Within r²SCAN+U, rhombohedral FeBiO$_3$ [R$\bar{3}$c] is found to have a bismuth 6s occupation number per atom of 1.8, a mean energy of the filled bismuth 6s states measured from the valence band edge of -8.83 eV, a bismuth 6p occupation number per atom of 1.3, a mean energy of the filled bismuth 6p states measured from the valence band edge of -3.87 eV, an iron 3d occupation number per atom of 5.7 and a mean energy of the filled iron 3d states measured from the valence band edge of -5.57 eV.
Ba2Ag3SnBi4 [P-4m2] was studied in r²SCAN+rVV10, where its barium 5p occupation number per atom equals 6.0, its barycentre of the filled part of the Ba 5p band referenced to the Fermi energy equals -14.42 eV, its silver 4d occupation number per atom equals 9.9, its barycentre of the filled part of the Ag 4d band referenced to the Fermi energy equals -4.97 eV, its tin 5s occupation number per atom equals 1.7 and its barycentre of the filled part of the Sn 5s band referenced to the Fermi energy equals -7.12 eV.
Within DFT (r2SCAN), Li6US6 [R-3m] is found to have a uranium 6d occupation number per atom of 2.9, a uranium 5f occupation number per atom of 2.8, a mean energy of the filled uranium 5f states measured from the valence band edge of -1.32 eV, a sulfur 3p occupation number per atom of 4.8 and a mean energy of the filled sulfur 3p states measured from the valence band edge of -1.74 eV.
Y4NiSe2S [P2/m] was studied in DFT (r2SCAN), where its yttrium 4d occupation number per atom equals 2.1, its barycentre of the filled part of the Y 4d band referenced to the Fermi energy equals -2.89 eV, its nickel 3d occupation number per atom equals 8.9, its barycentre of the filled part of the Ni 3d band referenced to the Fermi energy equals -1.99 eV, its selenium 4p occupation number per atom equals 4.7 and its barycentre of the filled part of the Se 4p band referenced to the Fermi energy equals -4.51 eV.
LaPd2PtSi [P4mm] was studied in DFT (r2SCAN), where its lanthanum 5d occupation number per atom equals 2.0, its barycentre of the filled part of the La 5d band referenced to the Fermi energy equals -3.28 eV, its lanthanum 4f occupation number per atom equals 0.2, its barycentre of the filled part of the La 4f band referenced to the Fermi energy equals -2.57 eV, its palladium 4d occupation number per atom equals 9.3 and its barycentre of the filled part of the Pd 4d band referenced to the Fermi energy equals -3.48 eV.
orthorhombic PdRuZr$_4$ [Cmmm] was studied in DFT (r2SCAN), where its zirconium 4d occupation number per atom equals 3.0, its barycentre of the filled part of the Zr 4d band referenced to the Fermi energy equals -1.65 eV, its ruthenium 4d occupation number per atom equals 7.4, its barycentre of the filled part of the Ru 4d band referenced to the Fermi energy equals -2.28 eV, its palladium 4d occupation number per atom equals 9.2 and its barycentre of the filled part of the Pd 4d band referenced to the Fermi energy equals -3.86 eV.
Within DFT (r2SCAN), orthorhombic Sn$_2$MnCuSe$_5$ [Cmc2$_1$] is found to have a copper 3d occupation number per atom of 9.6, a barycentre of the filled part of the Cu 3d band referenced to the Fermi energy of -2.35 eV, a manganese 3d occupation number per atom of 5.3, a barycentre of the filled part of the Mn 3d band referenced to the Fermi energy of -3.38 eV, a tin 5s occupation number per atom of 1.7 and a barycentre of the filled part of the Sn 5s band referenced to the Fermi energy of -6.25 eV.
tetragonal Bi$_3$SnPt$_4$Ba$_2$ [P$\bar{4}$m2] was studied in r²SCAN+rVV10, where its barium 5p occupation number per atom equals 6.0, its barycentre of the filled part of the Ba 5p band referenced to the Fermi energy equals -13.63 eV, its platinum 5d occupation number per atom equals 9.2, its barycentre of the filled part of the Pt 5d band referenced to the Fermi energy equals -3.16 eV, its tin 5s occupation number per atom equals 1.6 and its barycentre of the filled part of the Sn 5s band referenced to the Fermi energy equals -7.48 eV.